DFT results

Crystal & Space group & System & experiment & Theory & Remark & Result \\
\hline
α-lithium oxide & - & phosphorus atom occupying an oxygen lattice site, sublattice concentration 1/16 & - & WC & doubtful: it includes the strain energy of another functional's geometry & ΔE$_{sub}$ 7.3 eV \\
Ti$_5$ZnGa$_2$ & #12 & mercury atom occupying a zinc lattice site, sublattice concentration 1/4 & - & r2SCAN+D3(BJ) & - & ΔE$_{sub}$ 0.1 eV \\
hexagonal diamond silicon & - & tellurium substitutional, sublattice concentration 1/72 & - & r2SCAN meta-GGA & doubtful & ΔE$_{sub}$ 2.0 eV \\
TiTa$_2$Ru$_6$Al$_3$ & #164 & tungsten atom occupying a tantalum lattice site, x_W = 12.5% & - & vdW-DF3-opt2 & - & D(E) averaged from about 0.4 eV below to about 0.4 eV above E$_F$ 0.435 states/eV per atom \\
In$_2$GaTe$_3$(100) surface & #139 & t$_{film}$ = 4.3 Å & - & r2SCAN meta-GGA & doubtful & work function φ 5.0 eV \\
ordered Cd$_{0.5}$Hg$_{0.5}$S$_{0.25}$Se$_{0.75}$ & #160 & tellurium atom occupying a selenium lattice site (next to 3 Cd and 1 Hg), sublattice concentration 1/12 & - & r2SCAN+D3(BJ) & doubtful: it includes the strain energy of another functional's geometry & ΔE$_{sub}$ 0.5 eV \\
Al$_2$SiO$_5$ & #58 & - & band gap 9.2 eV (andalusite, 300 K, normal-incidence specular reflectance) & HSE06 hybrid DFT & - & calculated widest DOS gap near the Fermi level E$_F$ 6.855 eV; calculated occupied-unoccupied gap 6.855 eV \\
ZrNbCo4 & F-43m & W substituting for Zr, 1 in 4 & - & DFT-LDA & doubtful: it includes the strain energy of another functional's geometry & ΔE$_{sub}$ 0.9 eV \\
KSrSb(10-10) surface & #194 & t$_{film}$ = 15.0 Å & - & r2SCAN+D3(BJ)-ATM+SOC & doubtful: it includes the strain energy of another functional's geometry & γ$_{surf}$ 1.0 J/m^2 \\
Sc$_3$Au$_2$CuZn$_3$(10-10) surface & #189 & t$_{film}$ = 6.1 Å & - & HSE06 hybrid DFT & - & work function φ 3.4 eV \\
TaMoS$_3$Se & #8 & - & - & r2SCAN+D3(BJ) & - & a 12.38 Å; lattice constant b 3.291 Å; c lattice constant 5.697 Å \\
ordered MgSe$_{0.5}$Te$_{0.5}$(11-20) surface & #166 & t$_{film}$ = 8.0 Å & - & GGA-PBEsol & - & γ$_{surf}$ 0.6 J/m^2 \\